HSE06 on r2SCAN geometries gives an O atom (of a hydroxyl; neighbours Zn at 2.00 Å (which has 4 O), Zn at 2.05 Å (4 O), Zn at 2.34 Å (5 O); H at 0.981 Å; 0.98 Å from the defect) at interstitial H (charge +1; as a hydroxyl; nearest metals Zn at 2.3 Å, Zn at 2.4 Å, Ga at 2.6 Å, Zn at 2.7 Å and Zn at 3.1 Å) in amorphous oxide of Ga and Zn in the atomic ratio 1:2 (remark: such values missed their lab check; a learned potential made the glass; includes a lasting rearrangement of the glass) an electric quadrupole coupling constant C_Q of the O-17 nucleus of -4.85 MHz and an EFG tensor asymmetry of 0.10.

HSE06 on r2SCAN geometries predicts that an O atom (bonded to 1 In and 2 Ga; to 2 In and 2 Ga without the defect; 2.54 Å from the defect) at an O vacancy with one H 2.9 Å away (charge -1; as H on metal; the missing O was bonded to 1 In and 2 Ga; the metals nearest to the vacant site are Ga at 1.4 Å, Ga at 1.6 Å, In at 2.2 Å, Ga at 2.8 Å and Ga at 3.5 Å) in amorphous mixed oxide of indium, gallium and zinc in the atomic proportions 2:3:1 (remark: such values missed their lab check; a learned potential made the glass; metals trap two of the electrons, and in HSE06 such forms are almost never as stable as charge +1) has an electric quadrupole coupling constant C_Q of the O-17 nucleus of 5.47 MHz.

HSE06 on r2SCAN geometries predicts that an O atom (bonded to 3 Ga; 2.38 Å from the defect) at an O vacancy (charge 0; the missing O was bonded to 3 Ga and 1 Zn; nearest metals Ga at 1.4 Å, Ga at 1.8 Å, Ga at 2.4 Å, Zn at 2.5 Å and Ga at 3.7 Å) in amorphous In-Ga-Zn oxide (In:Ga:Zn = 1:4:1) (remark: such values missed their lab check; a learned potential made the glass) has an electric quadrupole coupling constant C_Q of the O-17 nucleus of -6.29 MHz.

HSE06 on r2SCAN geometries gives an O atom (neighbours Ga at 1.88 Å (which has 4 O), In at 2.06 Å (4 O), In at 2.23 Å (6 O); 1.68 Å from the defect) at an O vacancy (charge +2; the missing O was bonded to 1 In, 1 Ga and 1 Zn; nearest metals Ga at 1.9 Å, Zn at 2.0 Å, In at 2.6 Å, Ga at 3.3 Å and Ga at 3.3 Å) in amorphous mixed oxide of indium, gallium and zinc in the atomic proportions 2:1:2 (remark: such values missed their lab check; a learned potential made the glass; includes a lasting rearrangement of the glass) an electric quadrupole coupling constant C_Q of the O-17 nucleus of 5.04 MHz and an EFG tensor asymmetry of 0.24.